DFT results

## Zr2O2TeS (space group Imma)
MACE-MPA-0+D3(BJ) (machine-learned potential) results
remark: doubtful: the cell and its end members may not have kept one structure
excess enthalpy over a mechanical mixture of P4/nmm ZrOTe and P4/nmm ZrOS: 70.77 meV atom⁻¹